Computed values

Task: estimate the r²SCAN result for Au12CuIn3 (space group P4/mmm).
Answer: cell parameter a 4.168 Å and unit-cell parameter c 16.43 Å

Task: estimate the r²SCAN result for an Au dopant on an Ag site in InAgNi4 (space group F-43m) (1 out of 4) (remark: not the ground state; doubtful).
Answer: cell parameter a 6.784 Å, mean dopant–neighbour distance over the 16 closest atoms 2.843 Å and per-atom volume change ΔV/V0 -0.028 %

Task: estimate the r²SCAN result for a Nb dopant on a Mo site (site 1 of 3) in Mo3Ta2C2N3 (space group P3m1) (1 out of 12).
Answer: cell parameter a 2.925 Å, unit-cell parameter c 14.24 Å, mean dopant–neighbour distance over the 6 closest atoms 2.212 Å and per-atom volume change ΔV/V0 0.428 %

Q: What does r²SCAN give for an Al dopant on a Ga site (8-fold site) in Ga3NiPt4Y2 (space group C222) (1 out of 9)?
A: The cell parameter a is 5.695 Å, the lattice parameter b is 5.707 Å, the unit-cell parameter c is 10.94 Å, the mean dopant–neighbour distance over the 8 closest atoms is 2.675 Å and the per-atom volume change ΔV/V0 is -0.056 %.

Q: What does r2SCAN+D3(BJ) give for Hf2TiS2Se4 (space group P-3m1)?
A: The cell parameter a is 3.647 Å and the unit-cell parameter c is 18.05 Å.

Q: What does r²SCAN give for Ni4HfMg3 (space group P4/mmm)?
A: The cell parameter a is 3.112 Å, the unit-cell parameter c is 11.94 Å, the calculated density is 6.984 g cm⁻³, the avg. NN distance rNN is 2.640 Å and the min. internuclear distance is 2.634 Å.

Q: What does HSE give for W substituting for Mo (4-fold site) in Ag2Mo2O7 (space group P-1) (1 in 8) (remark: doubtful: this method may have relaxed the cell to another structure than the given one)?
A: The cell parameter a is 6.033 Å, the lattice parameter b is 7.651 Å and the unit-cell parameter c is 7.714 Å.

Task: estimate the r²SCAN result for Ga substituting for Ta in TaSi2 (space group P3112) (1 in 9).
Answer: cell parameter a 4.767 Å, unit-cell parameter c 6.604 Å, mean dopant–neighbour distance over the 10 closest atoms 2.716 Å and per-atom volume change ΔV/V0 0.691 %

Task: estimate the HSE result for a Se dopant on a Te site (site 1 of 2) in In2BaTe4 (space group Cccm) (1 out of 16).
Answer: cell parameter a 7.187 Å, lattice parameter b 12.16 Å, unit-cell parameter c 12.31 Å, mean dopant–neighbour distance over the 2 closest atoms 2.630 Å and per-atom volume change ΔV/V0 -0.996 %

Q: What does r²SCAN give for In2PtLi (space group Fm-3m)?
A: The cell parameter a is 6.544 Å.

Q: What does r²SCAN give for Al16IrCu15O32 (space group R-3m)?
A: The cell parameter a is 11.38 Å and the unit-cell parameter c is 17.05 Å.

Task: estimate the r²SCAN result for an Al dopant on a Ge site in Pt2Ge (space group I4/mmm) (1 out of 8).
Answer: cell parameter a 3.985 Å, unit-cell parameter c 6.245 Å, mean dopant–neighbour distance over the 8 closest atoms 2.527 Å and per-atom volume change ΔV/V0 -0.493 %

Q: What does HSE give for a H dopant on an O site (3-fold site) in B2O3-II (1 out of 18)?
A: The cell parameter a is 7.841 Å, the lattice parameter b is 4.667 Å, the unit-cell parameter c is 4.100 Å, the mean dopant–neighbour distance over the 3 closest atoms is 1.627 Å and the per-atom volume change ΔV/V0 is 0.950 %.

Task: estimate the r²SCAN result for BiPdCa (space group Pnma).
Answer: cell parameter a 7.506 Å, lattice parameter b 4.749 Å, unit-cell parameter c 8.147 Å, calculated density 8.131 g cm⁻³, avg. NN distance rNN 2.926 Å and min. internuclear distance 2.762 Å

Q: What does r²SCAN give for Ga7N4P3 (space group Cm)?
A: The cell parameter a is 6.009 Å, the lattice parameter b is 3.470 Å and the unit-cell parameter c is 20.10 Å.

Task: estimate the HSE result for MgCd4S3Se2 (space group R3m).
Answer: cell parameter a 4.202 Å, unit-cell parameter c 51.54 Å, calculated density 4.601 g cm⁻³, avg. NN distance rNN 2.549 Å and min. internuclear distance 2.447 Å

Task: estimate the HSE result for Sn substituting for Sb in LiTl2SbCl6 (space group C2/m) (1 in 4).
Answer: cell parameter a 12.64 Å, lattice parameter b 7.320 Å, unit-cell parameter c 7.399 Å, mean dopant–neighbour distance over the 6 closest atoms 2.615 Å and per-atom volume change ΔV/V0 -0.430 %

Task: estimate the r²SCAN result for a Ta dopant on a Ti site (site 2 of 2) in GaTi8C4 (space group C2/m) (1 out of 16).
Answer: cell parameter a 14.96 Å, lattice parameter b 3.110 Å, unit-cell parameter c 10.54 Å, mean dopant–neighbour distance over the 3 closest atoms 2.138 Å and per-atom volume change ΔV/V0 0.102 %

Q: What does r²SCAN give for a Se dopant on a S site in Zr2S (space group P-3m1) (1 out of 9)?
A: The cell parameter a is 3.531 Å, the unit-cell parameter c is 5.700 Å, the mean dopant–neighbour distance over the 6 closest atoms is 2.659 Å and the per-atom volume change ΔV/V0 is 0.963 %.

As measured, CdCu2GeTe4 (I-42m) has a = 6.127 Å (tetragonal, X-ray diffraction).
Task: estimate the HSE result for stannite CdCu2GeTe4.
Answer: cell parameter a 6.201 Å and unit-cell parameter c 12.02 Å

Q: What does r²SCAN give for a sheet of CrInS3?
A: The cell parameter a is 3.744 Å, the lattice parameter b is 6.170 Å and the vertical distance between the top and bottom atoms is 6.614 Å.

Q: What does r²SCAN give for a P dopant on a Ge site in Si2GeSn (space group Ama2) (1 out of 8)?
A: The cell parameter a is 4.042 Å, the lattice parameter b is 11.57 Å, the unit-cell parameter c is 8.235 Å, the mean dopant–neighbour distance over the 4 closest atoms is 2.464 Å and the per-atom volume change ΔV/V0 is -0.508 %.

Q: What does r²SCAN give for a Pb dopant on a Ga site in GaInAsSb (space group Pmn2_1) (1 out of 8)?
A: The cell parameter a is 4.387 Å, the lattice parameter b is 8.750 Å, the unit-cell parameter c is 6.100 Å, the mean dopant–neighbour distance over the 4 closest atoms is 2.843 Å and the per-atom volume change ΔV/V0 is 2.649 %.

Task: estimate the r2SCAN+D3(BJ) result for ScHCl (space group R-3m).
Answer: cell parameter a 3.468 Å, unit-cell parameter c 26.31 Å, calculated density 2.961 g cm⁻³, avg. NN distance rNN 2.187 Å and average layer-to-layer distance 8.769 Å